Computed values

formula; space group; method; result
AgMg2InTe4; P-42m; r²SCAN; "density ρ 4.78 g/cm3; cohesion energy 2.92 eV/atom"
KLaMgTeO6; R3; r²SCAN; "density ρ 5.69 g/cm3; decomposition energy ΔE_d (compound minus competing phases) -4 meV per atom; cohesion energy 4.98 eV/atom"
CsGaSb2; Cmme; r²SCAN+rVV10; "density ρ 5.06 g/cm3; cohesion energy 2.76 eV/atom"
Mg2Cd15Si6B2O32; P-1; r²SCAN; "density ρ 5.73 g/cm3; decomposition energy ΔE_d (compound minus competing phases) 60 meV per atom; cohesion energy 4.70 eV/atom"
Nb3Cd; P4/nmm; r²SCAN; "density ρ 8.63 g/cm3; decomposition energy ΔE_d (compound minus competing phases) 79 meV per atom; cohesion energy 5.01 eV/atom; electronic DOS g(E_F) 0.82 per eV per atom"
antiperovskite La3InO; -; r²SCAN; "density ρ 6.91 g/cm3; decomposition energy ΔE_d (compound minus competing phases) -64 meV per atom; cohesion energy 5.00 eV/atom; electronic DOS g(E_F) 0.53 per eV per atom"
RhPdIn2; Fm-3m; r²SCAN; "density ρ 10.76 g/cm3; decomposition energy ΔE_d (compound minus competing phases) 31 meV per atom; cohesion energy 4.10 eV/atom; electronic DOS g(E_F) 0.49 per eV per atom"
PbBi2O4; P2; optB86b-vdW; "density ρ 8.97 g/cm3; decomposition energy ΔE_d (compound minus competing phases) 39 meV per atom"
BaSnTeIF; P4/nmm; optB86b-vdW; density ρ 5.57 g/cm3
Ba2AgWO6; I4/m; r²SCAN+U; "density ρ 7.54 g/cm3; decomposition energy ΔE_d (compound minus competing phases) 43 meV per atom; electronic DOS g(E_F) 0.11 per eV per atom"
TiCoGa5; P4/mbm; r²SCAN; "density ρ 7.07 g/cm3; decomposition energy ΔE_d (compound minus competing phases) 138 meV per atom; cohesion energy 3.56 eV/atom; electronic DOS g(E_F) 0.41 per eV per atom"
Ta6B4C5; C2/m; PBEsol; "density ρ 13.14 g/cm3; decomposition energy ΔE_d (compound minus competing phases) 102 meV per atom; electronic DOS g(E_F) 0.24 per eV per atom"